Calculated properties

compound	space group	case	functional	remark	result
(0001) surface of fluorinated α-Al2O3, 10.2 F atoms/nm²	-	ligand transfer F* + GaCl3 → Cl* + GaFCl2, which hands Cl to a top Al atom (originally bonded to 2 O and 2 F), 1.37 nm² cell	r2SCAN+rVV10	not checked against measurements; the starting site has a lower form	adsorption energy before reaction (negative if bound) -1.16 eV; reaction energy (from the separated reactants to the separated products) 0.55 eV; reaction energy (from the separated reactants to the adsorbed products, before desorption) -0.92 eV; desorption energy of the gaseous product 1.47 eV
monoclinic ZrO2	-	complex of substitutional yttrium on the zirconium site and substitutional fluorine on the oxygen site (YZr–FO), in its lowest form at each charge	HSEsol	one charge would lose its carrier to a band; not checked against measurements	transition level above valence band (0/-1) 5.23 eV; pressure coefficient of the transition level's height above the valence band (0/-1) 25 meV/GPa; pressure coefficient of the transition level's depth below the conduction band (0/-1) -18 meV/GPa
SiH2F* → SiH2* + F* elementary reaction on Si-terminated ZrSi2 ((021) facet, axes c < a < b)	-	-	harmonic transition-state theory on RPBE//rev-vdW-DF2	-	log10 of the forward rate constant in s⁻¹ (200 °C) 2.9; log10 of the forward rate constant in s⁻¹ (300 °C) 4.5; log10 of the forward rate constant in s⁻¹ (400 °C) 5.7; log10 of the backward rate constant in s⁻¹ (300 °C, per site at unit coverages) 4.3
gallium vacancy near the interface of HfO2 with the (110) surface of GaAs	-	5.0 Å into the GaAs from interface 2, the lower (110) face of GaAs against HfO2, at a site bonded to 4 As	HISS	one site in one model; a broken-symmetry spin state; the same calculation in HSE06 missed its lab check	effective correlation energy U (charge -2) 0.36 eV
fluorine-terminated rutile SnO2(110) at 9.3 F nm⁻²	-	reaction Sn* + N2H4(g) → Sn(N2H4)* at a top Sn atom (originally bonded to 5 O and 1 F), 1.29 nm² cell	rev-vdW-DF2//r2SCAN+rVV10	not checked against measurements; a state may be metastable; sensitive to the slab's thickness	reaction energy of the ligand's uptake -1.12 eV
SiH2I2 adsorbed on bare Al(111)	-	coverage 0.91 per nm², intact	r2SCAN+rVV10	-	work function change on adsorption 0.42 eV
monoclinic (P21/c) HfO2 with C on 3.12% of the anion sites and compensating vacancies on 3.12% of the O sites	-	stress-free, Hf32C2O60 cell	LDA	not checked against measurements	shortest edge of the pseudocubic cell 5.077 Å; middle edge of the pseudocubic cell 5.134 Å; longest edge of the pseudocubic cell 5.252 Å
interstitial Ag in amorphous Zn2SiO4	-	mean over cells' lowest sites	PBEsol on r2SCAN geometries	not checked against measurements; a learned potential made the glass; inside a band	transition level above valence band (+2/+1) -0.18 eV
oxygen vacancy with incorporated hydrogen near the interface between amorphous Al2O3 and the amorphous SiO2 beneath it	-	2.1 Å into the amorphous Al2O3 from interface 1	HSE	one site in one model; the defect moves or rebonds away from this site; includes a wider rearrangement of the stack; this method missed its lab check	transition level above valence band of amorphous Al2O3 (+1/-1) 4.27 eV
amorphous indium gallium zinc oxide with an atomic ratio of In:Ga:Zn = 1:4:1	-	Ga atom (bonded to 5 O; 3.48 Å from the defect) at an O vacancy (charge 0; the missing O was bonded to 1 In, 2 Ga and 1 Zn; nearest metals Ga at 1.5 Å, Zn at 1.7 Å, Ga at 2.3 Å, In at 2.3 Å and Ga at 3.5 Å)	LAK on r2SCAN geometries	such values missed their lab check; a learned potential made the glass	quadrupole coupling C_Q of ⁷¹Ga 24.3 MHz
H_i near the o-HfO2(100)/a-SiO2 interface	-	6.4 Å into the amorphous SiO2 from interface 1, bonded to 1 O at charge +1, bonded to 1 Si at charge -1, Fermi level at the VBM of orthorhombic HfO2, against H2 molecules	HISS	one site in one model; the H stays a proton, with its electrons on the stack's own atoms; not checked against measurements	formation energy (charge 0) 2.38 eV
rutile GeO2	P42/mnm	Sb on Ge's site next to a vacancy of O, in its lowest form at each charge	HSE	the pair may not be bound; not checked against measurements	change in formation energy at a hydrostatic volume change of -1.5% (charge +3, Fermi level at the valence band top) 247 meV; change in formation energy at a hydrostatic volume change of +1.5% (charge +3, Fermi level at the valence band top) -258 meV; change in formation energy at -2% biaxial strain in the (001) plane (charge +3, Fermi level at the valence band top) 264 meV; change in formation energy at +2% biaxial strain in the (001) plane (charge +3, Fermi level at the valence band top) -397 meV; change in formation energy at -1% strain under uniaxial stress along [100] (charge +3, Fermi level at the valence band top) 21 meV; change in formation energy at +1% strain under uniaxial stress along [100] (charge +3, Fermi level at the valence band top) -69 meV
solution-phase oxidation of the Si-Si linkage of SiF3-Si(SiH3)(GeH3)2 (a molecular cluster representing SiGe) by HO2⁻ in water	-	3 further explicit waters, etchant at 1 mol/L, multistep oxidation	LC-ωPBE-D3(BJ)/SMD//B3LYP-D4	this method missed its lab check	Gibbs energy barrier at 25 °C (largest rise from the reactants or any minimum reached first) 58.5 kJ/mol; log10 of the Eyring rate per bond in s⁻¹ (25 °C, 1 mol/L of etchant) 2.5
a-Ga2O3	-	Ga atom (bonded to 5 O; 3.36 Å from the defect) at interstitial H (charge -1; as a hydroxyl; nearest metals Ga at 2.5 Å, Ga at 2.5 Å, Ga at 2.8 Å, Ga at 2.9 Å and Ga at 3.1 Å)	r²SCAN	not checked against measurements; a learned potential made the glass; metals trap two of the electrons; without the cell's charged background, about 0.2 eV higher per unit of positive charge; with the core hole its sign may differ	initial-state Ga 1s binding-energy shift (relative to its element's mean in the defect-free film) -0.13 eV; initial-state Ga 1s binding-energy shift (relative to the same atom without the defect) -0.40 eV
gas-phase dissociative electron attachment e⁻ + Y(OH)(OiPr)2 → Y(OiPr)2⁻ + OH	-	-	r2SCAN-D4//ωB97X-D3(BJ)	not checked against measurements	thermochemical threshold energy at 0 K 4.44 eV
tetragonal LaSi2	I41/amd, no. 141	complex of the silicon vacancy and a nitrogen interstitial defect (V_{Si}–N_{i}), in a hole beside the vacant site	RPBE	not checked against measurements	formation energy relative to that of N's most stable site (extreme La-rich limit, where a native defect costs no energy) 0.00 eV; formation energy relative to that of N's most stable site (extreme Si-rich limit, where a native defect costs no energy) 0.75 eV; formation energy relative to that of N's most stable site (chemical potentials midway between their two extremes) 0.07 eV
H2O* → OH* + H* on Ru(10-15) with 1.2 nm⁻² of preadsorbed 1,3-cyclohexadiene	-	1.69 nm² cell, chd: 1,3-cyclohexadiene	rev-vdW-DF2	this method missed its lab check on clean surfaces' barriers	activation barrier from the adsorbed reactant 0.59 eV; reverse activation barrier from the separately adsorbed products 1.41 eV
reaction of H3PO4 with Si(OSiH3)(OH)2–OSiH3 (model compound for SiO2) that cleaves the Si–O linkage in aqueous solution	-	no further explicit waters, etchant at 1 mol/L, an alternative to the lowest path found, associative path	LC-ωPBE-D3(BJ)/SMD//B3LYP-D4	this method missed its lab check	Gibbs energy barrier at 25 °C (largest rise from the reactants or any minimum reached first) 76.9 kJ/mol
amorphous indium gallium zinc oxide with an atomic ratio of In:Ga:Zn = 5:1:6	-	Zn atom (bonded to 4 O at 1.93 to 1.99 Å), defect-free, quenched sample 6	LAK on r2SCAN geometries	such values missed their lab check; a learned potential made the glass	quadrupole coupling C_Q of ⁶⁷Zn 26.8 MHz
HfZrO4	Pc	Y on Zr's site next to a vacancy of O, on the O site with 1 Hf + 2 Zr neighbours at a mean 2.11 Å, net spin 1 μB at charge +2 and 0 μB at charge +1	HISS	the host also self-traps holes; such values missed their lab check	vertical photoionization energy (hole release from charge +2) 2.35 eV
boundary diffusion of Nb in fcc Ir along the Σ11 (113)[1-10] symmetric tilt boundary	-	-	GGA-PBEsol	the same calculation in r2SCAN missed its lab check	migration barrier of the pair of substitutional Nb and a vacancy on Ir sites (along [1-10]) 1.57 eV; migration barrier of the pair of substitutional Nb and a vacancy on Ir sites (along [33-2]) 2.74 eV
rock-salt MgO	-	substitutional osmium on the magnesium site (OsMg), charge +2, spin 1, about D4h symmetry, nucleus: O with 1 Os at 1.98 Å and 5 Mg at 2.17 to 2.30 Å, 1.98 Å from the atom with the most spin, mean of 2 alike	HSE	-	isotropic ¹⁷O hyperfine coupling a -4.82 MHz; axial ¹⁷O hyperfine coupling b (A∥ = a + 2b) 6.34 MHz; quadrupole coupling eQVzz/h of ¹⁷O -3.42 MHz; field-gradient asymmetry η 0.00; net spin on the atom (in its Voronoi cell) 0.146 electrons; net s spin on the atom (in its PAW sphere) 0.002 electrons
aminated monoclinic HfO2(001) with 3.8 bridging NH2 and 3.8 bridging OH per nm²	-	band of the umbrella of CH3 bonded to Si (3 modes per cell) at the reacting site after the step N-H* + SiMe3(NMe2) → N-SiMe3* + HNMe2, 1.1 nm² cell	r2SCAN+rVV10	such values missed their lab check in r2SCAN+rVV10; the product may have lower forms	harmonic wavenumber (intensity-weighted mean) 1260 cm-1; harmonic wavenumber with D in place of H 994 cm-1
Si(100)-(2×1) with coadsorbed NH2 and H (one pair per dimer, all NH2 along one edge of the dimer row)	-	band of the wag of NH2 bonded to Si (4 modes per cell), 1.2 nm² cell	r2SCAN+rVV10	not checked against measurements	infrared intensity (per cell, field normal to the surface) 200 km/mol